Simulation summary

crystal & symmetry & system & theory & remark & result \\
\hline
fluorite CeO$_{2}$ & - & Sc replacing Ce (ScCe), μ$_{tot}$(q = +1) = 2 μB, μ$_{tot}$(q = 0) = 1 μB & r2SCAN & the same atoms are lower as another defect; the host itself traps this carrier about as well; this method missed its lab check & transition level ε(0/+1) measured from the VBM 0.18 eV; transition level ε(0/+1) measured down from the CBM 2.06 eV \\
the aqueous cleavage of the Ge-O bond of GeH(SiH3)2-OH (a cluster model of SiGe) by HF & - & 3 further explicit waters, etchant at 1 mol/L, associative path & ωB97M-V/SMD//B3LYP-D4 & this method missed its lab check & overall free-energy barrier ΔG‡ (25 °C, largest climb from the reactants or any earlier minimum) 61.8 kJ/mol; log10 of the Eyring rate constant per bond (s⁻¹) at 25 °C and 1 M etchant 2.0; per-bond log_10(k$_{TST}$/L mol⁻¹ s⁻¹) at 25 °C in the dilute limit 2.0 \\
P on Si's site with added H near the interface of nitrided SiO2 on the polar faces of 4H-SiC & - & depth 0.7 Å into 4H-SiC measured from interface 1, the (0001) Si face of 4H-SiC facing nitrided SiO$_{2}$ & r2SCAN & one site in one model; shallow levels aren't counted & stable charge state q at E$_{F}$ = E$_{V}$ (4H-SiC) 2 e; thermodynamically stable charge state with the Fermi level at the 4H-SiC CBM 0.00 e \\
perovskite-type SrTiO$_{3}$ in which calcium replaces 6 of the strontium atoms and hafnium replaces 6 of the titanium atoms in 8 formula units & - & single stress-free SQS cell, P1 & r2SCAN+rVV10 & not checked against measurements & ⟨Ti–X⟩ bond length 1.954 angstrom; min. Ti bond length 1.834 angstrom; Ti effective coordination number 5.4; maximum Ti displacement from the ideal position 0.14 angstrom; maximum O displacement from the ideal position 0.67 angstrom \\
rhombohedral MoS$_{2}$ & - & interstitial Pt atom (Pt$_\text{i}$), using elemental reference phases for the atomic chemical potentials & HSE06 & a lower state may be missing; a hybrid suits this metal reservoir poorly; not checked against measurements & midgap formation energy 1.78 eV; stable charge state q at midgap E$_{F}$ 0.00 e; defect formation energy at the valence band maximum (q = 0) 1.78 eV \\
monoclinic HfO2 & P21/c & Hg on Hf's site, charge -3, spin 1/2, about C1 symmetry, nucleus: O with 3 Hf at 2.09 to 2.14 Å, 2.59 Å from the atom with the most spin & PBEsol on HSE06 geometries & this charge is never the stable one & Fermi contact hyperfine coupling a$_{iso}$ of ¹⁷O -38.2 MHz; anisotropic ¹⁷O hyperfine coupling constant b (A∥ = a + 2b) -5.16 MHz; ¹⁷O quadrupole coupling constant 1.38 MHz; atomic spin population (Voronoi partitioning) 0.048 electrons \\
amorphous indium zinc oxide with an atomic In:Zn ratio of 2:1 & - & O atom (bonded to 2 In and 2 Zn; 3.02 Å from the defect) at two interstitial H from a split H2 (charge 0; as one H on metal and a hydroxyl; the metals nearest to either H are Zn at 1.6 Å, Zn at 2.4 Å, In at 2.5 Å, Zn at 2.6 Å and In at 2.7 Å) & LAK on r2SCAN geometries & such values missed their lab check; a learned potential made the glass & oxygen-17 quadrupolar coupling C_Q -2.01 MHz \\
amorphous SiO$_{2}$ with 4.1 × 10¹⁴ F atoms/cm² & - & etch step (*O)3SiF + CF4(g) → (*O)2SiF2 + *OCF3 (CF4 breaking the Si-O back bond), central Si with r(Si–F) = 1.56 Å and r(Si–O) = 1.61, 1.62, 1.64 Å before reaction, scissile bond 1.64 Å, A$_{cell}$ = 1.45 nm² & HSE06-D3(BJ)//r2SCAN+rVV10 with a CCSD(T) cluster correction & r2SCAN+rVV10 missed its lab check on barriers; one patch of a glass that a learned potential made; one site of one small amorphous model; the surface is metastable, as it has a lower form & energy barrier from the adsorbed reactants to the transition state 3.74 eV; TS energy relative to isolated reactants 3.50 eV; backward activation energy E$_{a}$,b 4.82 eV; overall barrier height (largest energy of any state relative to any preceding state) 3.74 eV \\
gaseous PHMe & - & name: hydrido(methyl)phosphorus & G0W0@ωB97X-D3(BJ)//ωB97X-D3(BJ) & not checked against measurements & negative of the energy of occupied level 7 relative to vacuum, counted from the highest, degenerate levels grouped 18.5 eV; negative of the energy of occupied level 8 relative to vacuum, counted from the highest, degenerate levels grouped 19.3 eV; negative of the energy of occupied level 9 relative to vacuum, counted from the highest, degenerate levels grouped 23.5 eV \\
BeTe & F$\bar{4}$3m & tensile loading in the [100] direction, uniaxial stress state & r2SCAN & past the first instability in r2SCAN & transverse strain along [010] at 30% tensile strain -3.6 %; transverse strain along [010] at 32.5% tensile strain -3.6 %; transverse strain along [010] at 35% tensile strain -3.5 %; transverse strain along [010] at 37.5% tensile strain -3.5 %; transverse strain along [010] at 40% tensile strain -3.3 %; transverse strain along [010] at 42.5% tensile strain -3.2 % \\
CH$_{3}$N(C)CHCH(O)N(CH$_{2}$)CH$_{3}$/Co(0001) adsorption system & - & - & optB88-vdW//rev-vdW-DF2 & the same calculation in rev-vdW-DF2 missed its lab check & ΔE$_{f}$ [CH$_{4}$(g)/NH$_{3}$(g)/H$_{2}$O(g)/H$_{2}$(g) reference] 6.89 eV \\
an As vacancy near the interface of Al2O3 on In-terminated InAs(001) & - & 2.0 Å into the InAs from interface 1, the upper cation-terminated (001) face of InAs against Al2O3 & TASK & one site in one model; one charge is only metastable; includes a wider rearrangement of the stack; the defect moves or rebonds away from this site; the same calculation in HSE06 missed its lab check & thermodynamic charge-state transition energy (0/-1) from the valence band top of InAs 0.77 eV; thermodynamic charge-state transition energy (-1/-2) from the valence band top of InAs 1.84 eV; thermodynamic charge-state transition energy (-1/-3) from the valence band top of InAs 1.49 eV \\
monolayer WS2 & - & etch step F2(g) → 2 F (together on 1 S) (F2 breaking its F-F bond), simulation box with 1.39 nm² in-plane area & r2SCAN+rVV10 & not checked against measurements & product energy minus the sum of the isolated reactant energies -1.76 eV \\
initially bare tetragonal SrTiO3(001), TiO2-ended, after replacing 2.5 O per nm² by 2 Br each & - & 1.21 nm² cell & r2SCAN+rVV10 & a rebuilt layer, which a real surface needn't reach & pre-modification mean Bader charge of surface Sr that becomes bonded to 1 added Br 1.62 e; post-modification mean Bader charge of surface Sr bound to 1 added Br 1.63 e; d$_{bb}$(Sr–O), mean over intact back bonds, before modification, surface Sr bonded to 1 added Br 2.689 angstrom; average backbond length to O after the modification for surface Sr bound to 1 of the added Br (intact backbonds only) 2.802 angstrom \\
β-Si$_{3}$N$_{4}$ & P6$_{3}$/m & Y replacing Si (YSi), using elemental reference phases for the atomic chemical potentials & HSE06 & a hybrid suits this metal reservoir poorly; not checked against measurements & defect formation energy at the valence band maximum (q = -3) 15.78 eV \\
OH-terminated α-Al$_{2}$O$_{3}$(0001) with 15.3 bridging OH nm⁻² & - & band of the O-H stretch of OH bonded to two Al (the lower in wavenumber of 2 such; one mode per cell) at the reacting site before the step O-H* + Ru(EtCp)2 → O-Ru(EtCp)* + EtCpH, computational cell 1.4 nm² in area & PBEsol & not checked against measurements & infrared intensity per cell for polarization perpendicular to the surface 6.8 km/mol \\
Zr(CH3O)(MeCp)2(CH3) adsorbed on Si-terminated ZrSi2(021) (axes c < a < b) & - & - & rev-vdW-DF2 & - & d$_{min}$(C–Si), adsorbate C to surface Si 1.98 angstrom; d$_{min}$(C–Zr), adsorbate C to surface Zr 2.82 angstrom; d$_{min}$(H–Zr), adsorbate H to surface Zr 2.33 angstrom; maximum Zr-C bond length within the adsorbate 2.59 angstrom; largest C-C bond length inside the adsorbate 1.50 angstrom; d_Zr–O of the adsorbed species 1.92 angstrom \\
surface reaction SiHBr$_{2}$(ads) → SiBr$_{2}$(ads) + H(ads) on ScSi(010) with mixed Sc/Si termination (c < a < b) & - & - & harmonic transition-state theory on r2SCAN+rVV10//rev-vdW-DF2 & the same calculation in rev-vdW-DF2 missed its lab check on barriers; an adsorbate has partly split; only an estimate, as no saddle converged & log10 k$_{f}$(200 °C) in s⁻¹ 11.3; log10 k$_{f}$(300 °C) in s⁻¹ 11.7; log10 k$_{f}$(400 °C) in s⁻¹ 12.0 \\
AlH(CH$_{3}$)$_{2}$(ad) → Al(CH$_{3}$)$_{2}$(ad) + H(ad) on Al/Rh-terminated RhAl(110) precovered with 15.8 × 10¹⁴ Rh atoms/cm² & - & slab area 1.01 × 10⁻¹⁴ cm² per cell & rev-vdW-DF2 & this method missed its lab check on clean surfaces' barriers; an adsorbed state may be short-lived; the top lies below the separated reactants or products & reverse barrier height, E$_{b}$,rev, from products at infinite separation on the surface -0.07 eV \\
S at the Mo/TaN coincidence phase boundary, (110) plane of Mo against the Ta-terminated (0001) plane of WC-type TaN & - & most stable site, solute coverage 1 atom per 1.05 nm², 15:14 coincidence cell, 0.4° rotation, TaN strained 1.4% and -0.7% & r2SCAN & an idealized interface, with no sites tried inside the TaN & d$_{min}$(S-Mo) at the S solute 2.47 angstrom; d$_{min}$(S-Ta) at the S solute 2.56 angstrom; Q$_{Bader}$(S solute) -1.21 e; sulfur solute atomic volume from Voronoi analysis 15.9 Å3 \\
bare aluminum (111) substrate & - & band of the Al-C stretch of CH3 bonded to Al (one mode per cell) at the reacting site after the step SiMe3* → SiMe2* + Me* (earlier: SiMe3(NMe2) dissociates at its bond to NMe2), computational cell 1.1 nm² in area & r2SCAN+rVV10 & such values missed their lab check in r2SCAN+rVV10; the product may have lower forms & wave number (harmonic) 600 cm-1; harmonic frequency with H replaced by D 559 cm-1 \\
GaF3(01-12) with one added GaF3 unit & - & ligand transfer F* + Hhfac → hfac* + HF, which hands hfac to the added Ga atom (originally bonded to 6 F), 2.01 nm² cell & HSE06-D3(BJ)//r2SCAN+rVV10 & r2SCAN+rVV10 missed its lab check on barriers; a bond has opened before the start, over an unknown barrier; a lower path may exist; a more strongly bound state lies off this path; a surface atom is also pulled from its site; the barrier may be largely the molecule's release from another site & overall energy barrier, desorption included (largest energy rise from any state to any later state) 0.58 eV \\
H-covered 4H-SiC(0001) face (H:Si = 1:1 in the top layer) after 6.1 H per nm² are replaced by Cl & - & removal of one surface atom as SiCl(g), periodic surface cell, 0.98 nm² in area & RPBE//r2SCAN+rVV10 & not checked against measurements; an upper bound; on the hexagonally stacked one of this polytype's two terraces & minimum removal energy over the sites sampled, any ligands coming from the surface 7.73 eV \\
wurtzite AlN & P63mc & Pt on Al's site, charge +2, spin 1/2, about Cs symmetry, nucleus: Al with 4 N at 1.87 to 1.96 Å, 3.25 Å from the atom with the most spin, mean of 2 alike & PBEsol on HSE06 geometries & the isotropic part lacks core polarization & isotropic ²⁷Al HFCC 6.20 MHz; ²⁷Al anisotropic hyperfine constant b (A∥ = a + 2b) 0.91 MHz \\
amorphous In-Ga-Zn oxide (In:Ga:Zn = 1:2:1) & - & metal with a share of the trapped electrons at an O vacancy (charge 0) & LAK on r2SCAN geometries & such values missed their lab check, which had only other elements; a learned potential made the glass; some sites include a lasting rearrangement of the glass & mean magnitude of the ¹¹⁵In quadrupolar coupling constant C_Q over 17 sites where that atom is In 292 MHz; min abs(C_Q) for ¹¹⁵In over 17 sites where that atom is In 93 MHz; ¹¹⁵In nuclear quadrupole coupling constant C_Q (absolute value, maximum over 17 indium sites) 403 MHz; SD (1σ) of abs(C_Q) for ¹¹⁵In over 17 In sites 86 MHz; mean magnitude of the ¹¹⁵In quadrupolar coupling constant C_Q over the 3 sites coordinated by 3 O 376 MHz; mean magnitude of the ¹¹⁵In quadrupolar coupling constant C_Q over the 10 sites coordinated by 4 O 311 MHz \\
amorphous gallium zinc oxide with an atomic Ga:Zn ratio of 1:1 & - & Ga atom (neighbours O at 1.83, 1.84, 1.85 and 1.86 Å; nearest metal Ga at 2.99 Å; 4.79 Å from the defect) at an O vacancy holding one H (charge 0; as H on metal; the missing O was bonded to 1 Ga and 3 Zn; nearest metals Zn at 1.8 Å, Ga at 1.9 Å, Zn at 1.9 Å, Zn at 2.0 Å and Zn at 3.7 Å) & LAK on r2SCAN geometries & a learned potential made the glass; it may ionize in a larger cell; this form is never the stable one in HSE06 & atomic s spin population ρ$_{s}$ in the PAW sphere 0.004 electrons; p-orbital spin population in the atom's PAW sphere 0.003 electrons; d-orbital spin population in the atom's PAW sphere 0.001 electrons \\
gas-phase ion-pair formation e⁻ + P(iPr)3 → P(iPr)2⁻ + iPr⁺ + e⁻ & - & - & B2GP-PLYP-D3(BJ)//ωB97X-D3(BJ) & not checked against measurements & thermochemical threshold at 0 K 9.18 eV \\
NiAl (CsCl prototype), Σ5 (210)[001] symmetric tilt GB, Co on Al site & - & areal solute density 1/0.73 nm⁻² & RPBE & not checked against measurements & Rice-Wang embrittlement energy per solute atom, signed negative for embrittlers and positive for cohesion enhancers, solute at its lowest-energy site on either fracture surface 0.27 eV \\
a-SiO$_{2}$ with OH:Si = 1:6 (Si$_{36}$O$_{75}$H$_{6}$ cell) & - & reaction Si-OH + CH3OH → Si-OCH3 + H2O of one molecule with one Si-OH bond, at one 1.62 Å bond picked for a low product, with the attacked Si bonded to 4 O, and the leaving O to 1 H and 1 Si at an angle of 115° to the bond, at the transition state & r2SCAN+rVV10 & the glass is a bond-switching model & wavenumber of the imaginary mode with the remaining glass immobilised 804 cm-1; distance between the attacked Si and the leaving O 1.80 angstrom; Si–O distance (attacked atom to the molecule's O) 1.82 angstrom; distance between the attacking molecule's oxygen and the transferring hydrogen 1.32 angstrom; distance d(O–H) between the leaving and transferred atoms 1.13 angstrom \\
8-formula-unit perovskite CaTiO$_{3}$ cell containing 1 In and 1 Ta in place of Ti atoms & - & lowest-energy configuration found, zero stress, space group P1, pseudocubic axes a ≤ b ≤ c, single-domain response at 0 K and constant strain & LDA & the same calculation in r2SCAN+rVV10 missed its lab check; the cell is polar, so this may be a frozen ferroelectric's response; r2SCAN+rVV10 overestimates undoped CaTiO3's permittivity & a-axis large-signal dielectric constant κ for a ±1 MV/cm field swing 115; electric-field-induced polarisation at 1 MV/cm along the stiffer of the ±a directions 8.83 μC cm⁻²; stored energy density ∫E dP from 0 to 1 MV/cm along a, in the stiffer sense 4.00 J/cm³; change in a-axis polarization from 0 to 1 MV/cm for the field polarity with the larger response 11.29 μC cm⁻²; energy stored per unit volume at 1 MV/cm along a, in the more easily polarised sense 5.01 J/cm³ \\
bare Cu(111) & - & surface Cu atom (bonded to 9 Cu, and to B and Cl of the adsorbate; 0.1 Å above the adsorbate-free surface's top heavy atom) beside the adsorbed product of the step BCl3 → BCl2* + Cl*, coverage 1.14 per nm² & r2SCAN on r2SCAN+rVV10 geometries & the product may have lower forms & ground-state Bader charge of Cu 0.13 e; Bader charge of Cu with the core hole (hole charge included) 0.63 e \\
amorphous Ga$_{2}$O$_{3}$ (a-Ga$_{2}$O$_{3}$) & - & O atom (bonded to 3 Ga; 3.52 Å from the defect) at interstitial H (charge +1; as a hydroxyl; nearest metals Ga at 2.4 Å, Ga at 2.5 Å, Ga at 2.8 Å, Ga at 3.0 Å and Ga at 3.1 Å) & r2SCAN & not checked against measurements; a learned potential made the glass; includes a lasting rearrangement of the glass; without the cell's charged background, about 0.2 eV higher per unit of positive charge; with the core hole its sign may differ & O 1s binding energy shift without final-state effects, relative to the O average in the defect-free film 0.36 eV; change in the atom's initial-state O 1s binding energy on introducing the defect -0.01 eV \\